PET-OMAD-S (machine-learned potential) predicts that Ti2In2N [R-3m] has a shear modulus (VRH average) of 71.85 GPa, a Hill-averaged Young's modulus of 177.5 GPa, a c11 of 199.5 GPa, a c12 of 54.17 GPa, a c13 of 67.01 GPa and a c33 of 235.3 GPa.

PET-OMAD-S (machine-learned potential) gives Cu2Ta3NbSb6 [Fmm2] a shear modulus (VRH average) of 73.66 GPa, a Hill-averaged Young's modulus of 186.7 GPa, a max. Γ phonon freq. (computed cell) of 232.9 cm^-1, an E_mix (ref. CuNb2Sb3 and CuTa2Sb3, both P-4m2) of -0.373 meV/atom, a polycrystalline Poisson's ratio ν (Hill average) of 0.267 and a longitudinal sound velocity v_l (polycrystalline) of 4.646 km s⁻¹.

r2SCAN predicts that Ba3NbFe2O9 [P-3m1] (remark: doubtful) has a shear modulus (VRH average) of 75.11 GPa, a Hill-averaged Young's modulus of 195.0 GPa, a c11 of 287.8 GPa, a c12 of 110.6 GPa, a c13 of 84.87 GPa and a c33 of 313.7 GPa.

PET-OMat-S (machine-learned potential) gives SrRuFeO6 [P312] a shear modulus (VRH average) of 34.59 GPa, a Hill-averaged Young's modulus of 91.74 GPa, a c11 of 171.2 GPa, a c12 of 93.81 GPa, a c13 of 52.95 GPa and a c33 of 99.38 GPa.

SevenNet-l3i5 (machine-learned potential) predicts that SrAgF4 [I4/mcm] has a shear modulus (VRH average) of 21.52 GPa, a Hill-averaged Young's modulus of 57.10 GPa, a c11 of 80.06 GPa, a c12 of 40.92 GPa, a c13 of 41.19 GPa and a c33 of 87.76 GPa.

PET-OMAD-S (machine-learned potential) predicts that CsLaTeS [P1] has a shear modulus (VRH average) of 13.42 GPa, a Hill-averaged Young's modulus of 34.67 GPa, a max. Γ phonon freq. (computed cell) of 218.5 cm^-1, an E_mix (ref. CsLaS2 and CsLaTe2, both R-3m) of -11.38 meV/atom, a polycrystalline Poisson's ratio ν (Hill average) of 0.291 and a longitudinal sound velocity v_l (polycrystalline) of 3.053 km s⁻¹.

MACE-MPA-0 (machine-learned potential) predicts that BaSrSi [Pnma] has a shear modulus (VRH average) of 13.97 GPa, a Hill-averaged Young's modulus of 36.43 GPa, a polycrystalline Poisson's ratio ν (Hill average) of 0.304, a longitudinal sound velocity v_l (polycrystalline) of 3.544 km s⁻¹, a transverse acoustic velocity v_T in polycrystalline form of 1.881 km s⁻¹ and a Debye temperature derived from elastic moduli of 190.5 K.

r2SCAN predicts that TaNO [I41md] has a shear modulus (VRH average) of 74.41 GPa, a Hill-averaged Young's modulus of 200.8 GPa, a c11 of 488.6 GPa, a c12 of 129.7 GPa, a c13 of 163.0 GPa and a c33 of 230.6 GPa.

EAM (force field) gives Ti3WCu2 [P4/mmm] (remark: doubtful: it relaxed to a cell whose proportions differ from the given one's by over 8%) a shear modulus (VRH average) of 56.87 GPa, a Hill-averaged Young's modulus of 150.4 GPa, a c11 of 187.7 GPa, a c12 of 120.7 GPa, a c13 of 121.8 GPa and a c33 of 168.3 GPa.

MACE-MPA-0 (machine-learned potential) gives Mn2Co5RhAl8 [I4/mmm] a shear modulus (VRH average) of 91.83 GPa, a Hill-averaged Young's modulus of 229.0 GPa, a max. Γ phonon freq. (computed cell) of 352.8 cm^-1, an E_mix (ref. MnCo3Al4 and MnRh3Al4, both P4/mmm) of 14.42 meV/atom, a polycrystalline Poisson's ratio ν (Hill average) of 0.247 and a longitudinal sound velocity v_l (polycrystalline) of 6.674 km s⁻¹.

SevenNet-l3i5 (machine-learned potential) gives Mn2PtNi9 [Cmmm] a shear modulus (VRH average) of 69.47 GPa, a Hill-averaged Young's modulus of 184.4 GPa, a max. Γ phonon freq. (computed cell) of 265.6 cm^-1, a polycrystalline Poisson's ratio ν (Hill average) of 0.328, a longitudinal sound velocity v_l (polycrystalline) of 5.180 km s⁻¹ and a transverse acoustic velocity v_T in polycrystalline form of 2.623 km s⁻¹.

PET-OMat-S (machine-learned potential) predicts that Ti4In3 [P63/m] has a shear modulus (VRH average) of 28.82 GPa, a Hill-averaged Young's modulus of 78.10 GPa, a c11 of 127.7 GPa, a c12 of 68.66 GPa, a c13 of 66.87 GPa and a c33 of 149.3 GPa.

MACE-MPA-0 (machine-learned potential) gives Ti6MoWFe4 [I4/mmm] a shear modulus (VRH average) of 66.91 GPa, a Hill-averaged Young's modulus of 178.7 GPa, a max. Γ phonon freq. (computed cell) of 314.3 cm^-1, an E_mix (ref. Ti3MoFe2 and Ti3WFe2, both P4/mmm) of 1.102 meV/atom, a polycrystalline Poisson's ratio ν (Hill average) of 0.335 and a longitudinal sound velocity v_l (polycrystalline) of 5.890 km s⁻¹.

r2SCAN predicts that KMgSbCl6 [P312] has a shear modulus (VRH average) of 6.88 GPa, a Hill-averaged Young's modulus of 18.21 GPa, a c11 of 36.66 GPa, a c12 of 21.86 GPa, a c13 of 11.73 GPa and a c33 of 15.02 GPa.

SevenNet-0 (machine-learned potential) gives In2BiSbO8 [Immm] a shear modulus (VRH average) of 56.21 GPa, a Hill-averaged Young's modulus of 148.3 GPa, a max. Γ phonon freq. (computed cell) of 650.4 cm^-1, an E_mix (ref. InBiO4 and InSbO4, both Cmmm) of 8.313 meV/atom, a polycrystalline Poisson's ratio ν (Hill average) of 0.319 and a longitudinal sound velocity v_l (polycrystalline) of 5.472 km s⁻¹.

r2SCAN predicts that Ca2Pb3As3O12Cl [P63/m] has a shear modulus (VRH average) of 26.90 GPa, a Hill-averaged Young's modulus of 71.21 GPa, a c11 of 100.2 GPa, a c12 of 36.30 GPa, a c13 of 52.68 GPa and a c33 of 134.0 GPa.

PET-OMat-S (machine-learned potential) gives HfZr2Cr2N5 [C2/m] a shear modulus (VRH average) of 106.0 GPa, a Hill-averaged Young's modulus of 274.4 GPa, a polycrystalline Poisson's ratio ν (Hill average) of 0.295, a longitudinal sound velocity v_l (polycrystalline) of 6.684 km s⁻¹, a transverse acoustic velocity v_T in polycrystalline form of 3.604 km s⁻¹ and a Debye temperature derived from elastic moduli of 540.4 K.

PET-MAD-S 1.6 (machine-learned potential) gives SrCa2Ga2 [I4/mmm] a shear modulus (VRH average) of 15.94 GPa, a Hill-averaged Young's modulus of 41.08 GPa, a c11 of 41.42 GPa, a c12 of 25.78 GPa, a c13 of 22.58 GPa and a c33 of 73.40 GPa.

MEAM (force field) gives Ti3NiAl6 [Amm2] a shear modulus (VRH average) of 52.28 GPa, a Hill-averaged Young's modulus of 137.5 GPa, a max. Γ phonon freq. (computed cell) of 397.2 cm^-1, a polycrystalline Poisson's ratio ν (Hill average) of 0.315, a longitudinal sound velocity v_l (polycrystalline) of 7.081 km s⁻¹ and a transverse acoustic velocity v_T in polycrystalline form of 3.682 km s⁻¹.

PET-MAD-S 1.6 (machine-learned potential) predicts that BeCuSeTe [Cc] has a shear modulus (VRH average) of 17.35 GPa, a Hill-averaged Young's modulus of 47.55 GPa, a max. Γ phonon freq. (computed cell) of 493.4 cm^-1, an E_mix (ref. Be2SeTe and Cu2SeTe, both I-42d) of 42.04 meV/atom, a polycrystalline Poisson's ratio ν (Hill average) of 0.371 and a longitudinal sound velocity v_l (polycrystalline) of 3.927 km s⁻¹.

PET-OMat-S (machine-learned potential) predicts that Li5Y3 [Amm2] has a shear modulus (VRH average) of 11.32 GPa, a Hill-averaged Young's modulus of 29.43 GPa, a max. Γ phonon freq. (computed cell) of 333.1 cm^-1, a polycrystalline Poisson's ratio ν (Hill average) of 0.300, a longitudinal sound velocity v_l (polycrystalline) of 3.968 km s⁻¹ and a transverse acoustic velocity v_T in polycrystalline form of 2.122 km s⁻¹.

PET-MAD-S 1.6 (machine-learned potential) predicts that Ir2BiSbSe2 [P21] has a shear modulus (VRH average) of 74.29 GPa, a Hill-averaged Young's modulus of 184.9 GPa, a max. Γ phonon freq. (computed cell) of 222.1 cm^-1, an E_mix (ref. IrBiSe and IrSbSe, both P213) of 1.774 meV/atom, a polycrystalline Poisson's ratio ν (Hill average) of 0.244 and a longitudinal sound velocity v_l (polycrystalline) of 4.353 km s⁻¹.

PET-MAD-S 1.6 (machine-learned potential) predicts that LaY3O6 [Cm] has a shear modulus (VRH average) of 44.56 GPa, a Hill-averaged Young's modulus of 118.2 GPa, an E_mix (ref. La2O3 and Y2O3, both P-3m1) of 21.03 meV/atom, a polycrystalline Poisson's ratio ν (Hill average) of 0.326, a longitudinal sound velocity v_l (polycrystalline) of 5.458 km s⁻¹ and a transverse acoustic velocity v_T in polycrystalline form of 2.772 km s⁻¹.

EAM (force field) gives Co4PdNi [P-6m2] a shear modulus (VRH average) of 57.71 GPa, a Hill-averaged Young's modulus of 155.9 GPa, a c11 of 258.5 GPa, a c12 of 153.9 GPa, a c13 of 115.7 GPa and a c33 of 282.8 GPa.

SevenNet-l3i5 (machine-learned potential) predicts that Nb5WGa2 [P-4m2] has a shear modulus (VRH average) of 64.67 GPa, a Hill-averaged Young's modulus of 173.8 GPa, a max. Γ phonon freq. (computed cell) of 225.7 cm^-1, an E_mix (ref. W3Ga and Nb3Ga, both Pm-3n) of -45.20 meV/atom, a polycrystalline Poisson's ratio ν (Hill average) of 0.344 and a longitudinal sound velocity v_l (polycrystalline) of 5.339 km s⁻¹.

PBEsol gives KFeS3 [R-3m] a shear modulus (VRH average) of 14.19 GPa, a Hill-averaged Young's modulus of 37.36 GPa, a c11 of 93.50 GPa, a c12 of 51.87 GPa, a c13 of 16.21 GPa and a c33 of 26.99 GPa.

MACE-MPA-0 (machine-learned potential) predicts that Ti8Si2C3N3 [P-3m1] has a shear modulus (VRH average) of 148.0 GPa, a Hill-averaged Young's modulus of 360.3 GPa, a c11 of 409.4 GPa, a c12 of 119.5 GPa, a c13 of 123.6 GPa and a c33 of 362.6 GPa.

PBEsol predicts that Mg2Cd3S3Te2 [R3m] has a shear modulus (VRH average) of 15.20 GPa, a Hill-averaged Young's modulus of 41.30 GPa, a c11 of 74.17 GPa, a c12 of 37.05 GPa and a c13 of 33.39 GPa.

PET-OMat-S (machine-learned potential) predicts that TaNb3Cr3 [P6mm] has a shear modulus (VRH average) of 77.21 GPa, a Hill-averaged Young's modulus of 206.5 GPa, a max. Γ phonon freq. (computed cell) of 311.3 cm^-1, an E_mix (ref. Ta4Cr3 and Nb4Cr3, both P6/mmm) of 2.679 meV/atom, a polycrystalline Poisson's ratio ν (Hill average) of 0.337 and a longitudinal sound velocity v_l (polycrystalline) of 5.798 km s⁻¹.

PET-MAD-S 1.6 (machine-learned potential) predicts that Ag5Cu [Cm] has a shear modulus (VRH average) of 28.73 GPa, a Hill-averaged Young's modulus of 77.88 GPa, a polycrystalline Poisson's ratio ν (Hill average) of 0.356, a longitudinal sound velocity v_l (polycrystalline) of 3.559 km s⁻¹, a transverse acoustic velocity v_T in polycrystalline form of 1.685 km s⁻¹ and a Debye temperature derived from elastic moduli of 221.8 K.

EAM (force field) predicts that ZrTaCo2Ni2 [Imm2] has a shear modulus (VRH average) of 67.21 GPa, a Hill-averaged Young's modulus of 177.6 GPa, a max. Γ phonon freq. (computed cell) of 398.4 cm^-1, an E_mix (ref. ZrTaCo4 and ZrTaNi4, both F-43m) of 1.171 meV/atom, a polycrystalline Poisson's ratio ν (Hill average) of 0.322 and a longitudinal sound velocity v_l (polycrystalline) of 4.908 km s⁻¹.

MACE-MPA-0 (machine-learned potential) gives Ce2InGe2 [P4/mbm] a shear modulus (VRH average) of 29.50 GPa, a Hill-averaged Young's modulus of 76.07 GPa, a c11 of 71.07 GPa, a c12 of 44.86 GPa, a c13 of 52.15 GPa and a c33 of 124.9 GPa.